DFT results

Pr$_2$NiO$_3$F$_2$ (space group Cccm); r2SCAN+U; volume 13.0 Å³ per atom
zinc telluride (space group P6$_4$22); hybrid DFT (HSE06); calculated band gap 1.33 eV [observed: ZnTe (F-43m): band gap 2.26 eV (298 K)]
LiSrBr$_3$ (space group Pnma); r2SCAN+rVV10; formation energy -2.15 eV per atom
cubic cadmium fluoride; r2SCAN+rVV10; net magnetic moment 0.00 μB per atom
BaLa2S4 (space group Cmcm); DFT (r2SCAN); volume 29.5 Å³ per atom
lead bismuth oxybromide (space group Cmcm); vdW-DF3-opt2; density 8.49 g/cm³; energy above competing phases -64 meV/atom
beta-BiI (space group C2/m), gap: HSE06, wavelength: 589, thickness: 500; an independent-particle absorption spectrum (r2SCAN+D4, shifted to HSE06's gap); calculated height of the onset of absorption above the band gap 0.07 eV; spread of the onset of absorption between polarisations 0.56 eV; absorption coefficient at 589 nm 9.60 per μm; limiting solar efficiency of a film 500 nm thick 28.6 %
VMo$_2$C$_2$ (space group Pca2$_1$); a learned potential, on a structure that the potential relaxed and DFT didn't; volume by a learned potential, on a structure that it relaxed and DFT didn't 11.10 Å³ per atom; formation energy by a learned potential, on a structure that it relaxed and DFT didn't -0.207 eV per atom; energy above rivals by a learned potential, on a structure that it relaxed and DFT didn't 99 meV per atom
Mn$_2$Ir$_4$ZnGa (space group P4/mmm); DFT (r2SCAN); magnetisation μ0M in r2SCAN 0.00 T
KBrF2 (space group P4/mmm); r2SCAN+rVV10; net magnetic moment 0.00 μB per atom
LaScNi$_4$ (space group F$\bar{4}$3m); DFT (r2SCAN); net magnetic moment 0.00 μB per atom
TlBSe$_3$ (space group Cc); hybrid DFT (HSE06); calculated least direct gap 2.19 eV
Ba$_4$SbI$_5$ (space group Immm); r2SCAN+rVV10; mass that the first step gives off as I 9.7 %
BaSrCaP$_2$ (space group P3m1); DD-r2SCANH with spin-orbit coupling; excess of the least direct gap over the band gap by DD-r2SCANH 0.00 eV
VReCl$_6$ (space group P$\bar{1}$); r2SCAN+U+rVV10; volume 22.5 Å³ per atom
K$_2$NaTlBi$_2$ (space group Ibam); r2SCAN+rVV10; formation energy -0.42 eV per atom
K$_4$PtS$_2$ (space group R$\bar{3}$m); hybrid DFT (HSE06); net magnetic moment 0.00 μB per atom
sodium bismuth titanate (space group R3); DFT (r2SCAN); bulk modulus 120 GPa
BaThI6 (space group Pmma); DFT (r2SCAN); density 5.51 g/cm³; energy above competing phases 57 meV/atom; cohesive energy 3.56 eV/atom
LiVF$_3$ (space group R32); r2SCAN+rVV10; formation energy -3.08 eV per atom
Ba$_4$Zr$_5$O$_{14}$ (space group Cmmm); diffusion Monte Carlo on cohesion (with LDA's fixed nodes, against r2SCAN); correction by diffusion Monte Carlo to the cohesive energy -0.01 eV per atom
MnFeTaO$_6$ (space group P$\bar{4}$2$_1$m), transition: Néel; r2SCAN fit to orders, Monte Carlo; Néel temperature by the fit to orders 298 K
ThCl$_2$F$_2$ (space group P2/c); r2SCAN+rVV10; net magnetic moment 0.00 μB per atom
rhombohedral bismuth ferrite (space group R3c); hybrid DFT (HSE06); band gap by HSE06 3.43 eV
chlorotrifluorosilane (space group R3m); r2SCAN+rVV10; volume 19.4 Å³ per atom
Ra$_3$AsAt$_2$I (space group Pmmm); DFT (r2SCAN); calculated band gap 1.43 eV
Tm$_2$Pt$_4$CdIn (space group P4/mmm); DFT (PBE); formation energy -0.90 eV per atom
antiperovskite La$_3$SnC; derived from VASP (BEEF-vdW) and from the RPA on formation and cohesion (on PBEsol's orbitals); excess of the RPA's formation energy over the functional's -0.02 eV per atom
magnesium bromate (space group Fdd2); DFT (r2SCAN); density 3.79 g/cm³; cohesive energy 2.83 eV/atom
HfH$_2$(BH$_4$) (space group Pban); r2SCAN+D4; formation energy -0.22 eV per atom
full-Heusler Ni$_2$MnSb; DFT (PBEsol); formation energy -0.08 eV per atom
Mn$_2$TaVO$_6$ (space group R3); DFT (r2SCAN); density 6.60 g/cm³; energy above competing phases 31 meV/atom; cohesive energy 6.14 eV/atom